Calculated properties

At the PET-OMat-S (machine-learned potential) level, MgCu2SnSe4 in Pmn21 (remark: without LO-TO splitting) shows a highest phonon wavenumber at q = 0 (without LO–TO splitting) of 278 1/cm.